Computed values

compound; symmetry; case; method; remark; isotropic ¹⁷⁷Hf hyperfine coupling a [MHz]; axial ¹⁷⁷Hf hyperfine coupling b (A∥ = a + 2b) [MHz]
monoclinic HfO2; P21/c; Si on Hf's site next to Si on Hf's site, charge +1, spin 1/2, about C1 symmetry, nucleus: Hf with 7 O at 2.01 to 2.27 Å, 2.27 Å from the atom with the most spin; PBEsol on HSE06 geometries; the isotropic part lacks core polarization; -14.9; -0.74